DFT results

## zinc-blende GaAs (space group F-43m), Zn on Ga's site next to a vacancy of As, charge -1, spin 1/2, about Cs symmetry, nucleus: As with 4 Ga at 2.44 to 2.52 Å, 5.96 Å from the atom with the most spin, mean of 2 alike
PBEsol on HSE06 geometries results
remark: this charge is never the stable one
arsenic-75 quadrupolar coupling constant CQ: 27.4 MHz
net spin within the atom's Voronoi cell: 0.025 electrons